Al₇Mg (R3̄m) by TPSS => mean density of states in a window of roughly ±0.4 eV centred on EF 0.367 states/eV per atom
NaSb (P2₁/c), (001)-oriented surface, film thickness 11.0 Å by LDA => ionisation energy 3.69 eV